According to rev-vdW-DF2, Mo(CH₂CHCH₂)₄(a) → Mo(CH₂CHCH₂)₃(a) + CH₂CHCH₂(a) on the molybdenum (110) surface has a dTS(Mo-C), breaking bond of 2.67 Å, a ν‡ (magnitude of the imaginary frequency, fixed slab) of 225 1/cm, a net charge on the adsorbate at the saddle point (Bader partitioning) of -1.40 e and an E_ZPE(TS) − E_ZPE(IS) of 0.05 eV.